Simulation summary

Pt4Si (space group P4/nmm); DFT-r2SCAN; a: 3.951 angstrom; c: 9.857 angstrom
Sn4S5 (space group I4/m); DFT-PBEsol; DOS near EF (about ±0.4 eV): 0.398 states/eV per atom
Ni3AgCu4 (space group Pmm2), In_{Ag}, site fraction 1/4; DFT-PBEsol; substitutional energy: -0.57 eV
Pd2Au8Al (space group C2/m), (100) slab, 13.8-Å-thick slab; DFT-PBEsol; DOS near EF (about ±0.2 eV): 0.371 states/eV per atom
AgCrTiS4 (space group I212121), As substituting for S (next to 1 Ag, 2 Cr and 1 Ti), 1 in 16; DFT-PBEsol; a: 7.114 angstrom; cell length b: 7.298 angstrom; c: 9.953 angstrom; ⟨d⟩ from the doped site to its 4 NNs: 2.473 angstrom; volume change per atom: 0.265 %
Sn2PtS4Se2, V_{S} (q = 0) (site 2 of 4) in a sheet, 27-atom cell, μi = μi(pure element); rev-vdW-DF2 (remark: doubtful: it includes the strain energy of another functional's geometry); ΔEf: 2.11 eV
Sc2ZrGa2 (space group P4/mbm); HISS; calculated band gap: 0.00 eV
TiCo6Al5 (space group Cmmm), (010) slab, 6.0-Å-thick slab; DFT-r2SCAN; surface energy per unit area: 2.32 J/m²
Cd5ZnS5Te (space group Cm), neutral S vacancy (site 3 of 5), 36-atom cell; BEEF-vdW; calculated largest Eg near the Fermi energy: 1.018 eV; calculated electronic gap between occupied and empty levels: 1.018 eV
Sc5Zn4Al (space group P4/mmm), (101) slab, 6.5-Å-thick slab; DFT-r2SCAN; work function φ: 3.56 eV
Hf2ZrS4Se2, Sc_{Zr} in a sheet, site fraction 1/4; DFT-PBEsol (remark: doubtful); work function φ: 6.35 eV
L12 AuCu3 (space group Pm-3m), Li substituting for Au, 1 in 8; DFT-HSE06; DOS near EF (about ±0.4 eV): 0.221 states/eV per atom
Cd3Zn3S4Te2 (space group P3m1), V_{Te} (q = 0) (site 2 of 2), 36-atom host supercell; EV93; calculated largest Eg near the Fermi energy: 1.033 eV; calculated electronic gap between occupied and empty levels: 1.033 eV
ordered Hf0.875Ti0.125C (space group R-3m), Zr_{Hf} (site 2 of 4), site fraction 1/21; DFT-r2SCAN; substitutional energy: 0.18 eV
beta-silver aluminium oxide, Ir_{Ag}, site fraction 1/8; DFT-HSE06; calculated largest Eg near the Fermi energy: 1.647 eV; calculated electronic gap between occupied and empty levels: 1.647 eV [experimental value: undoped AgAlO2 (orthorhombic β, Pna21): band gap = 2.95 eV]
Mg2Rh2Si (space group P4/mbm), V_{Rh} (q = 0), 40-atom host supercell; DFT-r2SCAN; DOS near EF (about ±0.4 eV): 0.364 states/eV per atom